| crystal | symmetry | system | method | remark | result | measured |
|---|---|---|---|---|---|---|
| ordered Hf0.5Ti0.5O2 | #115 | in the HfZrO4 lattice | SCAN | - | calculated energy band gap 2.41 eV | Hf0.5Ti0.5O2 (orthorhombic, Pbcn): optical gap 3.42 eV (film, annealed, indirect allowed transition, XPS Hf:Ti 0.38:0.62, optical absorption) |
| TiCrCo2Sb2 | #160 | - | SevenNet-0 (machine-learned potential) | - | compression modulus 110 GPa | - |
| PbSnSeTe | #160 | at 2 gigapascals | PET-OMAD-S (machine-learned potential) | - | volume 28.6 Å3/atom | - |
| ordered Mg0.5Zn0.5Se | #156 | - | PBE | without LO-TO splitting | ω_max(Γ) 311 cm-1 | - |